Calculated properties

| crystal | symmetry | theory | calculated bandgap [eV] |
|---|---|---|---|
| Ga3AsSb2 | I-4m2 | PBE0 | 1.29 |